Calculations on hexagonal triberyllium dinitride (temperature: 300) with Boltzmann equation in PET-MAD, on a structure that the potential relaxed and DFT didn't yield a mean lattice thermal conductivity κL at 300 K (BTE, machine learning potential) of 19.67 W/(m·K), a phonon thermal conductivity in the direction of highest conductivity at 300 K from Boltzmann transport calculations with an ML potential of 20.46 W/(m·K), a Boltzmann-transport lattice thermal conductivity κl along the poorest-conducting direction at 300 K from a machine-learned force field of 19.28 W/(m·K), a ratio of κL along the most conductive direction to that along the least conductive at 300 K (Boltzmann transport, ML interatomic potential) of 1.06, an average isotopically pure lattice thermal conductivity at 300 K (BTE, machine-learning potential) of 19.81 W/(m·K) and a mode-averaged relative phonon linewidth ⟨Γ/ω⟩ (MLFF + BTE, 300 K) of 3.20 %.